{"formula": "LiAgZnGeTe4", "sg": "I-4", "xc": "MS-PBEl", "remark": "doubtful: it includes the strain energy of another functional's geometry", "mixing energy relative to Li2ZnGeTe4 and Ag2ZnGeTe4 in the I-42m structure [meV per atom]": -1.315}